First-principles data

| compound | system | theory | remark | atomic s spin population ρ$_{s}$ in the PAW sphere [electrons] | spin-up minus spin-down p occupancy of the atom's PAW sphere [electrons] | spin-up minus spin-down d occupation in the atom's PAW sphere [electrons] |
|---|---|---|---|---|---|---|
| amorphous InGaZnO$_{4}$ with a low mass density of 5.24 g cm⁻³ | In atom (neighbours O at 2.05, 2.17, 2.18, 2.19, 2.29 and 2.60 Å; nearest metal Zn at 3.14 Å; 4.47 Å from the defect) at an O vacancy (charge +1; the missing O was bonded to 2 Ga and 1 Zn; nearest metals Ga at 1.8 Å, Ga at 1.8 Å, Zn at 2.2 Å, Ga at 3.2 Å and In at 3.4 Å) | HSE06 on r2SCAN geometries | a learned potential made the glass; this form is never the stable one in HSE06 | 0.003 | 0.002 | 0.001 |